Computed values

At the r²SCAN level, a (001) slab of TlHf₂S₄ (thallium hafnium sulfide) (P2₁/m) (alternate slab termination) shows a γ_surf of 0.22 J/m2.
At the r²SCAN level, a (112) slab of Nb-Re compound Nb₂Re (I4/mmm) shows a γ_surf of 3.03 J/m2.